{"compound": "LiBe2BO4", "space_group": "I-4", "system": "(110) surface", "method": "r2SCAN", "γ_surf [J/m^2]": 1.43}
{"compound": "tetragonal Hf2Nb2Si4Sb2TeS", "space_group": "P4mm", "system": "(001) facet", "method": "r2SCAN", "γ_surf [J/m^2]": 0.16}